{"compound": "Bi3Sb2Se", "space_group": "Immm", "method": "r2SCAN", "elastic Debye temperature [K]": 142.7}
{"compound": "WTi2Mo2C5", "space_group": "R3m", "system": "-1.2% biaxial strain in the (0001) plane", "method": "r2SCAN", "volume [Å³/atom]": 10.1}
{"compound": "MgMnTeO6", "space_group": "P312", "system": "at 8 GPa", "method": "DD-r2SCANH", "remark": "not the ground state", "net magnetic moment [μB/atom]": 0.33}
{"compound": "tetragonal BeHgGe2As4", "space_group": "I-42m, tetragonal", "method": "PET-MAD-S 1.6 (machine-learned potential)", "remark": "without LO-TO splitting", "highest zone-center phonon frequency [cm-1]": 511}
{"compound": "Sr3Ta2O8", "space_group": "R-3m", "method": "PBEsol", "volume [Å³/atom]": 15.6}
{"compound": "HT-copper(I) cyanide", "space_group": "R3m, rhombohedral", "system": "lattice fixed to that of AgCN", "method": "TASK", "hole mass (harmonic mean over directions) [m_e]": 3.151}
{"compound": "monoclinic ScAg2AsS4", "space_group": "P2/m, monoclinic", "method": "PET-MAD-S 1.6+D3(BJ) (machine-learned potential)", "volume [Å³/atom]": 19.0}
{"compound": "VAs", "space_group": "I41md", "method": "PBEsol+DMFT", "largest lasting moment of a d shell in the paramagnet [μB]": 0.164, "largest instantaneous moment of a d shell [μB]": 1.899, "mass enhancement of the quasiparticles": 1.268}
{"compound": "rhombohedral bismuth(III) oxide", "space_group": "R3m, rhombohedral", "method": "HSE06+D3", "remark": "doubtful: two programs disagree under rVV10", "calculated band gap [eV]": 3.32, "observed": "Bi2O3 (P21/c): band gap 2.8 eV (approximate)"}
{"compound": "trigonal TaTi2SiC4", "space_group": "P3m1, trigonal", "system": "-4.5% (10-10) biaxial strain, out-of-plane dimension fixed", "method": "LDA", "density of states within about 0.2 eV of the Fermi level [states/eV per atom]": 0.274}
{"compound": "rhombohedral HfTaC2", "space_group": "R-3m, rhombohedral", "system": "(10-10) in-plane biaxial strain of -3%", "method": "r2SCAN", "volume [Å³/atom]": 11.2}
{"compound": "orthorhombic Sr2BiPO6", "space_group": "Cmc21, orthorhombic", "method": "MACE-MPA-0 (machine-learned potential)", "formation energy [eV/atom]": -2.66}
{"compound": "cubic C4H12Br4FeP", "space_group": "F-43m, cubic", "system": "(001) in-plane biaxial strain of -1%", "method": "r2SCAN+D3(BJ)", "volume [Å³/atom]": 14.9}
{"compound": "tetragonal Cu2BiAlSe4", "space_group": "I-42m, tetragonal", "method": "r2SCAN", "formation energy [eV/atom]": -0.47}
{"compound": "monoclinic Ag2CdCl4", "space_group": "C2/m, monoclinic", "system": "lattice fixed to that of K2CdCl4", "method": "PBEsol", "remark": "doubtful", "hole mass (harmonic mean over directions) [m_e]": 1.023}
{"compound": "orthorhombic CrRu2ZnGa", "space_group": "Pmmn, orthorhombic", "method": "BEEF-vdW", "density of states within about 0.4 eV of the Fermi level [states/eV per atom]": 0.542, "spin polarisation near the Fermi level [%]": 49.48, "largest spin moment on one atom [μB]": 1.357}